Calculated properties

| formula | space group | system | method | remark | result |
|---|---|---|---|---|---|
| CoPdNi | Imm2, orthorhombic | ε_biax = +0.8% in the (001) plane | DFT-PBEsol | - | μ_orb of the most magnetic element 0.084 μB; elastic strain energy 1.654 meV per atom; average in-plane stress (tensile positive) 2.798 GPa |
| NiPd2Fe | P4/mmm, tetragonal | ε_biax = +1% in the (001) plane | DFT (LDA) | - | μ_orb of the most magnetic element 0.098 μB |
| VFeCoNi | Pmmm, orthorhombic | - | DFT-PBEsol | doubtful | μ_orb of the most magnetic element 0.044 μB; polycrystalline shear modulus in the Voigt-Reuss-Hill approximation 134.0 GPa; Young's modulus E in the Hill approximation 337.9 GPa; Voigt-Reuss-Hill Poisson ratio ν_VRH 0.261; polycrystalline longitudinal elastic wave velocity vl 6.913 km/s; transverse elastic wave velocity in the polycrystal 3.934 km/s |
| CrRh3 | Pm-3m, cubic | ε_biax = -2% in the (001) plane | DFT (LDA) | - | μ_orb of the most magnetic element -0.009 μB; elastic strain energy 17.54 meV per atom; average in-plane stress (tensile positive) -11.39 GPa |
| quaternary Heusler CrFeCoGe | F-43m, cubic | (001) in-plane biaxial strain of +1.6%, no out-of-plane cell relaxation | DFT (LDA) | - | μ_orb of the most magnetic element -0.008 μB; elastic strain energy 8.965 meV per atom; average in-plane stress (tensile positive) 7.908 GPa |
| Mn2CoGe | P4/mmm | -1.5% biaxial strain in the (001) plane | rVV10 | - | μ_orb of the most magnetic element 0.016 μB; elastic strain energy 4.900 meV per atom; average in-plane stress (tensile positive) -4.193 GPa |
| FePdCu2 | I-4m2, tetragonal | - | DFT-PBEsol | - | μ_orb of the most magnetic element 0.084 μB; polycrystalline shear modulus in the Voigt-Reuss-Hill approximation 61.16 GPa; Young's modulus E in the Hill approximation 164.8 GPa; elastic modulus C11 218.1 GPa; elastic modulus C12 165.7 GPa; elastic modulus C13 154.0 GPa |
| TiCoPtAl | F-43m, cubic | [001] axis strained uniaxially by -2.4% | DFT-PBEsol | - | μ_orb of the most magnetic element 0.034 μB; elastic strain energy 0.902 meV per atom; applied uniaxial stress (σ > 0 for tension) -0.973 GPa |
| Co4InNi | P-6m2, hexagonal | - | DFT (LDA) | - | μ_orb of the most magnetic element 0.076 μB; Voigt-Reuss-Hill Poisson ratio ν_VRH 0.318; polycrystalline longitudinal elastic wave velocity vl 5.608 km/s; transverse elastic wave velocity in the polycrystal 2.895 km/s; Debye temperature derived from elastic moduli 424.3 K |
| MnRuRhGe | F-43m, cubic | (001) in-plane biaxial strain of -3%, no out-of-plane cell relaxation | DFT (LDA) | - | μ_orb of the most magnetic element 0.042 μB; elastic strain energy 45.00 meV per atom; average in-plane stress (tensile positive) -19.52 GPa |
| L21 MnCo2Ge | - | ε_biax = -1.5% in the (001) plane | DFT-PBEsol | - | μ_orb of the most magnetic element 0.016 μB; elastic strain energy 4.360 meV per atom; average in-plane stress (tensile positive) -4.041 GPa |
| Fe2MnB2 | P4/mbm, tetragonal | - | DFT-r2SCAN | doubtful | μ_orb of the most magnetic element 0.015 μB |